Q: What does r²SCAN+rVV10 give for a gain peak (mostly the N-H stretch of hydrogen-bonded NH2 bonded to Hf and Si) in the infrared difference spectrum (after less before, reacting groups only, field normal to the surface, 20 cm-1 line width) of the step N-HfCl(NH2)2* + NH3 → N-Hf(NH2)3* + HCl (earlier: HfCl4 binds at N-H and loses Cl as HCl, then NH3 replaces the grafted group's Cl with NH2, releasing HCl (twice)) on β-Si3N4(0001) with 6.0 NH2 and 6.0 NH per nm² (1.5 nm² cell) (remark: not checked against measurements; the product may have lower forms)?
A: The infrared intensity gained (per cell, as that of one line of the same height) is 10 km/mol.